## wurtzite AlN co-doped with Ca (16.7% of cation sites) and Hf (16.7% of cation sites), biaxially strained (+2%) (0001) film, single Al32Ca8Hf8N48 SQS, coherent polarization reversal through the layered hexagonal phase
HSE06 on r²SCAN+rVV10 geometries results
remark: not checked against measurements
switching barrier: 204.2 meV per formula unit

## polar orthorhombic (Pca21) HfO2 with Ba on 6.25% of the cation sites and compensating vacancies on 3.12% of the O sites, (001) film at -2% biaxial strain, one quasi-random Hf30Ba2O62 cell, lowest unconstrained path found for polarization reversal in 32 formula units
PBEsol results
remark: not checked against measurements; the path passes a structure below both polar states
switching barrier: 13.2 meV per formula unit

## polar orthorhombic (Pca21) ZrO2, (011) thin film, -1% biaxial misfit strain, collective polarization reversal with O²⁻ moving across the cation layers, via space group Pbcm
r²SCAN results
remark: not checked against measurements
switching barrier: 141.6 meV per formula unit
spontaneous polarization (half the charge switched along c): 66.5 μC/cm²

## polar orthorhombic (Pca21) ZrO2 with La on 6.25% of the cation sites and Ta on 6.25% of the cation sites, (001) film at 0% biaxial strain, one quasi-random Zr28La2Ta2O64 cell, uniform polarization reversal through the tetragonal structure
r²SCAN+rVV10 results
remark: not checked against measurements
switching barrier: 32.2 meV per formula unit
energy of the reversed state relative to the start, with the dopants left in place: -6.7 meV per formula unit
spontaneous polarization (half the charge switched along c): 50.9 μC/cm²

## polar orthorhombic (Pca21) Hf0.5Zr0.5O2 with Al on 6.25% of the cation sites and Ta on 6.25% of the cation sites, (001) film at -2% biaxial strain, one quasi-random Hf14Zr14Al2Ta2O64 cell, uniform polarization reversal with oxygen crossing the cation planes, through Pbcm
PBEsol results
remark: not checked against measurements
switching barrier: 126.7 meV per formula unit
energy of the reversed state relative to the start, with the dopants left in place: 1.9 meV per formula unit
spontaneous polarization (half the charge switched along c): 70.4 μC/cm²

## polar orthorhombic HfO2 (space group Pca2_1) with 6.25% of the cations replaced by La and 6.25% by V, σ = 0, Hf28La2V2O64 SQS (one configuration), homogeneous P reversal through P4_2/nmc
PBEsol results
remark: not checked against measurements; the tetragonal structure is distorted
switching barrier: 19.0 meV per formula unit
energy of the reversed state relative to the start, with the dopants left in place: -3.4 meV per formula unit
spontaneous polarization (half the charge switched along c): 44.3 μC/cm²

## wurtzite AlN with As on 8.33% of the anion sites, stress-free, Al48N44As4 cell, lowest unconstrained path found for polarization reversal in 48 formula units
r²SCAN results
remark: not checked against measurements
switching barrier: 80.8 meV per formula unit

## wurtzite GaN co-doped with Mg (8.33% of cation sites) and Hf (8.33% of cation sites), biaxially strained (-2%) (0001) film, single Ga40Mg4Hf4N48 SQS, coherent polarization reversal through the layered hexagonal phase
LDA results
remark: not checked against measurements
switching barrier: 551.4 meV per formula unit
energy of the reversed state relative to the start, with the dopants left in place: 4.0 meV per formula unit
spontaneous polarization (half the charge switched along c): 138.3 μC/cm²

## Hf0.5Zr0.5O2:Ba (Pca2₁, 3.12% cation-site substitution, 1.56% of O sites vacant for charge balance), (001) film with εxx = εyy = +1% in the film plane, one Zr16Hf15BaO63 SQS supercell, all polar units switched together via the tetragonal phase
LDA results
remark: not checked against measurements; the tetragonal structure is distorted
switching barrier: 58.2 meV per formula unit
energy of the reversed state relative to the start, with the dopants left in place: 43.2 meV per formula unit
spontaneous polarization (half the charge switched along c): 47.5 μC/cm²

## cerium-doped ZrO2 in the polar Pca2_1 phase, Ce on 12.5% of cation sites, (111) film with εxx = εyy = +2% in the film plane, one Zr28Ce4O64 SQS supercell, all polar units switched together via the tetragonal phase
HSE06 on r²SCAN+rVV10 geometries results
remark: not checked against measurements; probably an upper bound
switching barrier: 14.6 meV per formula unit

## tin-doped HfO2 in the polar Pca2_1 phase, Sn on 6.25% of cation sites, (001) film, +2% biaxial strain, Hf30Sn2O64 SQS cell, homogeneous polarization switching via Pbcm with O crossing the cation planes
r²SCAN results
remark: not checked against measurements
switching barrier: 197.8 meV per formula unit
energy of the reversed state relative to the start, with the dopants left in place: 0.2 meV per formula unit
spontaneous polarization (half the charge switched along c): 77.0 μC/cm²

## Al- and H-doped o-HfO2 (Pca2₁), Al on 6.25% of cation sites and H on 3.12% of anion sites, zero pressure, single Hf30Al2O62H2 SQS realization, lowest switching path found with all atoms free to move independently, 32 f.u.
r²SCAN results
remark: not checked against measurements
switching barrier: 58.8 meV per formula unit

## Al,Y-codoped polar orthorhombic (Pca2_1) HfO2 with Al on 3.12% and Y on 3.12% of the cation sites and compensating vacancies on 1.56% of the O sites, zero stress, single Hf30AlYO63 SQS, homogeneous polarization switching via Pbcm, O ions crossing the cation planes
PBEsol results
remark: not checked against measurements
switching barrier: 148.5 meV per formula unit
energy of the reversed state relative to the start, with the dopants left in place: -0.7 meV per formula unit
spontaneous polarization (half the charge switched along c): 70.0 μC/cm²

## HfO2:Y (Pca2₁, 6.25% cation-site substitution, 1.56% of O sites vacant for charge balance), (001) film with εxx = εyy = -2% in the film plane, one Hf30Y2O63 SQS supercell, homogeneous reversal, former spacer layers carrying the polarization afterwards and former polar layers acting as spacers
HSE06 on r²SCAN+rVV10 geometries results
remark: not checked against measurements
switching barrier: 62.9 meV per formula unit

## polar orthorhombic ZrO2 (space group Pca2_1) with 9.38% of the cations replaced by La and 9.38% by V, zero pressure, single Zr26La3V3O64 SQS realization, lowest switching path found with all atoms free to move independently, 32 f.u.
LDA results
remark: not checked against measurements; the polar phase is strongly distorted
switching barrier: 18.1 meV per formula unit

## Hf0.25Zr0.75O2:La (Pca2₁, 12.5% cation-site substitution, 3.12% of O sites vacant for charge balance), zero stress, single Zr21Hf7La4O62 SQS, homogeneous polarization switching via Pbcm, O ions crossing the cation planes
r²SCAN results
remark: not checked against measurements; the polar phase is strongly distorted; includes an atom's hop to another site
switching barrier: 180.3 meV per formula unit
energy of the reversed state relative to the start, with the dopants left in place: 28.0 meV per formula unit
spontaneous polarization (half the charge switched along c): 75.4 μC/cm²

## polar orthorhombic (Pca21) ZrO2 with Be on 3.12% of the cation sites and compensating vacancies on 1.56% of the O sites, (111) film at +2% biaxial strain, one quasi-random Zr31BeO63 cell, uniform polarization reversal through the tetragonal structure
LDA results
remark: not checked against measurements
switching barrier: 27.4 meV per formula unit
energy of the reversed state relative to the start, with the dopants left in place: 13.2 meV per formula unit
spontaneous polarization (half the charge switched along c): 45.2 μC/cm²

## polar orthorhombic ZrO2 (space group Pca2_1) with 3.12% of the cations replaced by Ba and 3.12% by Mo, zero pressure, single Zr30BaMoO64 SQS realization, lowest switching path found with all atoms free to move independently, 32 f.u.
LDA results
remark: not checked against measurements
switching barrier: 16.0 meV per formula unit

## cerium-doped HfO2 in the polar Pca2_1 phase, Ce on 12.5% of cation sites, (111) film with εxx = εyy = +2% in the film plane, one Hf28Ce4O64 SQS supercell, all polar units switched together via the tetragonal phase
r²SCAN+rVV10 results
remark: not checked against measurements
switching barrier: 45.8 meV per formula unit
energy of the reversed state relative to the start, with the dopants left in place: -2.5 meV per formula unit
spontaneous polarization (half the charge switched along c): 43.5 μC/cm²
spontaneous polarization (normal to the film): 24.8 μC/cm²

## wurtzite AlN co-doped with Mg (8.33% of cation sites) and Zr (8.33% of cation sites), biaxially strained (+2%) (0001) film, single Al40Mg4Zr4N48 SQS, coherent polarization reversal through the layered hexagonal phase
HSE06 on r²SCAN+rVV10 geometries results
remark: not checked against measurements
switching barrier: 191.2 meV per formula unit

## ZrO2:La (Pca2₁, 6.25% cation-site substitution, 1.56% of O sites vacant for charge balance), (111) film with εxx = εyy = 0% in the film plane, one Zr30La2O63 SQS supercell, all polar units switched together via the tetragonal phase
r²SCAN+rVV10 results
remark: not checked against measurements
switching barrier: 48.9 meV per formula unit
energy of the reversed state relative to the start, with the dopants left in place: 40.9 meV per formula unit
spontaneous polarization (half the charge switched along c): 45.8 μC/cm²
spontaneous polarization (normal to the film): 26.6 μC/cm²

## polar orthorhombic (Pca21) HfO2 with Si on 3.12% of the cation sites and Ce on 3.12% of the cation sites, stress-free, one quasi-random Hf30SiCeO64 cell, uniform polarization reversal with the polar and spacer layers swapping roles
HSE06 on r²SCAN+rVV10 geometries results
remark: not checked against measurements; may be too low, as this method's own top may lie elsewhere; another path to the same state is lower
switching barrier: 22.9 meV per formula unit

## polar orthorhombic (Pca21) ZrO2 with Sc on 6.25% of the cation sites and Mo on 3.12% of the cation sites, stress-free, one quasi-random Zr29Sc2MoO64 cell, uniform polarization reversal through the tetragonal structure
LDA results
remark: not checked against measurements
switching barrier: 33.6 meV per formula unit
energy of the reversed state relative to the start, with the dopants left in place: -1.1 meV per formula unit
spontaneous polarization (half the charge switched along c): 56.4 μC/cm²